At the HSE06 level, W2Zn3TeO12 (space group P2/c, #13) shows a calculated density of 7.34 g/cm3 and an energy above the convex hull of competing phases of 13 meV atom⁻¹.

According to r2SCAN+D4, HgN2O6 (space group P42/nmc, #137) has a calculated density of 4.09 g/cm3 and an energy above the convex hull of competing phases of 41 meV atom⁻¹. In experiments on HgN2O6 (phase not stated), the density is 4.3 g/cm³ (298 K).